## Ge10Si5C (#6)
r²SCAN results
lattice constant a: 6.663 Å
lattice constant b: 3.840 Å
lattice constant c: 12.72 Å

## Nb3S4 (#164), nanosheet, 1L
r2SCAN+D3(BJ)-ATM+SOC results
formation energy: -1.29 eV per atom